Computed values

We ran LDA on AgN₂P (space group I4̄2d) and found that its static k value is 11.2.

When CdMg₂Se₄Zn (space group R3m) is calculated with PBEsol (remark: doubtful), the static k value is 9.0.

Experiment gives Sr2AlNbO6 (Fm-3m) a static permittivity of 19 (ceramic, at 8.3 GHz, sintered in oxygen). We ran PBEsol on cubic double perovskite strontium aluminum niobate and found that its static k value is 28.1.

We ran r²SCAN on AgAuBi₂O₄ (space group C2/m) and found that its static k value is 23.4.

We ran r²SCAN on ClLuMoO₄ (space group P1̄) (under biaxial strain of +2% in the (001) plane, other dimensions fixed) and found that its static k value is 9.7.

We ran r²SCAN on FNa₃Te (space group Pm3̄m) (uniaxial [111] strain of +2.4%) and found that its static k value is 9.8.

We ran r²SCAN on Cl₂FK (space group P4/mmm) (using the RbCl₂F cell parameters) (remark: doubtful: two programs disagree under PBEsol) and found that its static k value is 16.5.

As measured, ZrO2 (P21/c) has a static permittivity of 25 (monoclinic). We ran r²SCAN on monoclinic zirconium oxide (space group P2₁/c) and found that its static k value is 20.1.